Simulation summary

HSE06 gives AgS2Te (#31) (at 2 GPa) a volume of 23.4 Å³ per atom.